Computed values

r²SCAN predicts that a neutral Mn monovacancy (VMn) in Mg2MnSe3 (No. 8) (30 atoms per supercell) (remark: not the ground state) has an average displacement of first-nearest-neighbor atoms away from the defect site of 0.027 Å and a largest displacement magnitude among host-lattice atoms of 0.194 Å.

r²SCAN gives a neutral Co monovacancy (VCo) in RuCo2CuAl4 (No. 166) (32 atoms per supercell) an average displacement of first-nearest-neighbor atoms away from the defect site of -0.008 Å and a largest displacement magnitude among host-lattice atoms of 0.061 Å.

r²SCAN gives a neutral Al-on-Cu antisite (AlCu) in AgCuAl6 (No. 225) (32 atoms per supercell) an average displacement of first-nearest-neighbor atoms away from the defect site of 0.044 Å and a largest displacement magnitude among host-lattice atoms of 0.044 Å.

r²SCAN gives a neutral Sn monovacancy (VSn) (next to 1 C) in Sn3Si3CGe5 (No. 8) (36 atoms per supercell) (remark: doubtful: the result may have an error that comes from the set-up or the analysis) an average displacement of first-nearest-neighbor atoms away from the defect site of 0.287 Å.